First-principles data

| compound | space group | case | functional | remark | result |
|---|---|---|---|---|---|
| Al(C₂H₅)Cl₂ adsorbate on Ni₂Al₃(101̄1), Al-terminated | - | - | detailed balance with unit sticking on RPBE//rev-vdW-DF2 | the same calculation in rev-vdW-DF2 missed its lab check on binding energies | log10 of the desorption rate constant in s⁻¹ at 200 °C 1.4; log10 of the desorption rate constant in s⁻¹ at 300 °C 4.2; log10 of the desorption rate constant in s⁻¹ at 400 °C 6.1 |
| 4H-SiC | P63mc | F on C's site next to Ti on Si's site, 4H polytype, charge +1, on the C site with 4 Si at 1.88 to 1.90 Å and the Si site with 4 C at 1.88 to 1.89 Å, atom: Ti with 3 C at 1.98 to 2.20 Å and 1 F at 2.14 Å, part of the defect | HSE06 ΔSCF on r2SCAN geometries | such values missed their lab check, which had only other elements | Ti 2p core-level binding energy shift relative to substitutional Ti on the Si site in charge state 0 0.07 eV |
| amorphous In-Ga-O with In:Ga = 1:2 | - | Ga atom (bonded to 4 O; to 5 O without the defect; 2.53 Å from the defect) at an O vacancy holding two H (charge +2; as one H on metal and a hydroxyl; the missing O was bonded to 1 In and 2 Ga; nearest metals Ga at 1.9 Å, In at 2.2 Å, Ga at 2.5 Å, Ga at 2.8 Å and Ga at 3.6 Å) | LAK on r2SCAN geometries | such values missed their lab check; a learned potential made the glass | ⁷¹Ga C_Q 31.2 MHz |
| bare, unpassivated (0001) surface of the α polymorph of Al₂O₃ | - | Ti atom (bonded to 4 O, and to 3 O of the surface) of intact adsorbed Ti(OMe)4, coverage 0.73 per nm² | r2SCAN ΔSCF on r2SCAN+rVV10 geometries | not checked against measurements; less sure for a transition metal in a compound | initial-state part of the Ti 2p3/2 shift (relative to Ti bonded to 4 O in gaseous Ti(OMe)4) 2.53 eV |
| O-covered Ir(111) (0.25 ML, fcc sites, 2×2) | - | C atom (bonded to 2 H, N and C; C-N 1.47 Å, C-C 1.52 Å) of intact adsorbed SiH3(NEt2), coverage 0.98 per nm² | PBEsol ΔSCF on r2SCAN+rVV10 geometries | its lab check passed, but had no case like this; at best metastable, as a reacted form is lower | binding energy of the C 1s photoemission line (zero at the Fermi level, calibrated using one measured line) 285.64 eV |
| phosphorus on the indium site near the Al₂O₃/InP(001) interface (In-terminated InP) | - | 0.4 Å into the InP from interface 1, the upper cation-terminated (001) face of InP against Al2O3, at a site bonded to 3 O + 2 P | HISS | one site in one model; includes a wider rearrangement of the stack; a charge may be bound only by the small cell; the same calculation in HSE06 missed its lab check | effective correlation energy U for defect charge q = +1 -1.35 eV |
| bare β-Ga2O3(010) | - | O atom (bonded to C, and to 2 Ga of the surface) of intact adsorbed acetic acid, coverage 0.73 per nm² | PBEsol ΔSCF on r2SCAN+rVV10 geometries | not checked against measurements; the surface is metastable, as it has a lower form; at best metastable, as a reacted form is lower; a bond of the surface opens | ΔBE(O 1s) vs. O bonded to C in AcOH(g) -0.86 eV |
| H loss from adsorbed SiH₃N(CH₃)₂ to give SiH₂N(CH₃)₂* and H* on the Ni/Si termination of NiSi(111) after preadsorption of 2.6 PF₃/nm² | - | 1.16 nm² cell | optB88-vdW//rev-vdW-DF2 | the same calculation in rev-vdW-DF2 missed its lab check on clean surfaces' barriers; the layer rearranges into a higher form than its reference, and a lower one may exist; an adsorbed state may be short-lived; the saddle has no imaginary mode on a rigid slab | forward activation barrier from the adsorbed reactant 0.46 eV |